Computed values

Task: estimate the r²SCAN+rVV10 result for P substituting for S (next to 5 Pb and 1 Sn) in Pb3Sn2S3Te2 [Cm] (1 in 9).
Answer: computed maximum gap around the Fermi energy 0.396 eV and computed occupied-unoccupied gap 0.000 eV

As measured, ZnSnSb2 (I-42d) has a band gap of 0.4 eV (chalcopyrite, 298 K).
Q: What does HSE12 give for chalcopyrite-type zinc tin antimonide?
A: The computed maximum gap around the Fermi energy is 0.903 eV and the computed occupied-unoccupied gap is 0.903 eV.

Task: estimate the TASK result for BeZnTe2 [P3m1].
Answer: computed maximum gap around the Fermi energy 2.862 eV and computed occupied-unoccupied gap 2.862 eV

Task: estimate the sX-LDA result for a neutral Xe interstitial in Li10N3Br [P-6m2] (28-atom cell).
Answer: computed maximum gap around the Fermi energy 2.147 eV and computed occupied-unoccupied gap 2.147 eV